DFT results

triclinic C₃₀H₂₂N₆ (space group P1̄) was studied in r²SCAN+rVV10, where its electron mass 13° off the [011] direction equals 10 m_e and its electron mass 15° off the [101] direction equals 25 m_e.

Within r2SCAN, Sr5(BO3)3Br (space group C2221) is found to have an electron effective mass me* along the c direction of 0.48 m_e, an electron effective mass along the b axis of 0.54 m_e and a me* along a of 0.57 m_e.

Within r2SCAN, triclinic BaS₂O₇ (space group P1̄) is found to have an effective mass of electrons (4° from the normal to the a–c plane) of 0.54 m_e, a me* at 31° from the ab-plane normal of 0.72 m_e and an electron effective mass in a direction tilted 29 degrees from the a axis of 0.80 m_e.

triclinic C₂₈H₂₆N₄NiO₁₀ (space group P1̄) was studied in r²SCAN+rVV10, where its effective mass of electrons at an angle of 3° to the crystallographic c axis equals 4.6 m_e and its electron mass 21° off the [111̄] direction equals 19 m_e.

Within r²SCAN+rVV10, triclinic C₂₃H₄₅N₃O₃ (space group P1) is found to have an electron mass 3° off the [110] direction of 1.4 m_e and an electron mass 2° off the [11̄0] direction of 4.6 m_e.

KAgHF6 (space group P1) was studied in r2SCAN, where its electron effective mass me* along the c direction equals 18 m_e.

K3Al2Sb3 (space group Cmcm) was studied in r²SCAN+rVV10, where its electron effective mass me* along the c direction equals 0.33 m_e, its me* along a equals 0.53 m_e and its electron effective mass along the b axis equals 2.7 m_e.

Within r²SCAN+rVV10, monoclinic UTe₂Br₂ (space group C2/m) is found to have an effective mass of electrons in the [101̄] direction of 0.33 m_e, an effective mass of electrons in the [101] direction of 2.0 m_e and an electron effective mass along the b axis of 19 m_e.